Computed values

Al(iPr-amd)(C2H5)2 adsorbed at the Al-terminated Ni2Al3(10-11) surface, iPr-amd: N,N'-diisopropylacetamidinate / optB88-vdW//rev-vdW-DF2 (remark: the same calculation in rev-vdW-DF2 missed its lab check on binding energies; some starts fell apart, so it may be short-lived) / harmonic free energy of adsorption at 10 Pa (200 °C): -0.12 eV / harmonic free energy of adsorption at 10 Pa (300 °C): 0.26 eV / harmonic free energy of adsorption at 10 Pa (400 °C): 0.64 eV
atomic I adsorbed on Al-terminated D023-ZrAl3(110) / r²SCAN+rVV10//rev-vdW-DF2 (remark: the same calculation in rev-vdW-DF2 missed its lab check on binding energies) / harmonic free energy of adsorption at 10 Pa (200 °C): -2.18 eV / harmonic free energy of adsorption at 10 Pa (300 °C): -1.97 eV / harmonic free energy of adsorption at 10 Pa (400 °C): -1.77 eV
CH3N(CH3)CH2C(CH3)O adsorbate on Al/Cu-terminated θ-phase CuAl2(101) / rev-vdW-DF2 (remark: this method missed its lab check on binding energies) / harmonic free energy of adsorption at 10 Pa (200 °C): -0.46 eV / harmonic free energy of adsorption at 10 Pa (300 °C): -0.14 eV / harmonic free energy of adsorption at 10 Pa (400 °C): 0.19 eV
adsorbed Al(CH3)Cl2 on Al-terminated NiAl(100) / rev-vdW-DF2 (remark: this method missed its lab check on binding energies) / harmonic free energy of adsorption at 10 Pa (200 °C): -1.25 eV / harmonic free energy of adsorption at 10 Pa (300 °C): -0.99 eV / harmonic free energy of adsorption at 10 Pa (400 °C): -0.73 eV
HCN(ads) on Ir(100) / optB88-vdW//rev-vdW-DF2 (remark: the same calculation in rev-vdW-DF2 missed its lab check on binding energies) / harmonic free energy of adsorption at 10 Pa (200 °C): -0.87 eV / harmonic free energy of adsorption at 10 Pa (300 °C): -0.60 eV / harmonic free energy of adsorption at 10 Pa (400 °C): -0.34 eV
Al(C2H5)2F adsorbed on the Al/Ru termination of RuAl(110) / rev-vdW-DF2 (remark: this method missed its lab check on binding energies) / harmonic free energy of adsorption at 10 Pa (200 °C): -0.59 eV / harmonic free energy of adsorption at 10 Pa (300 °C): -0.29 eV / harmonic free energy of adsorption at 10 Pa (400 °C): 0.01 eV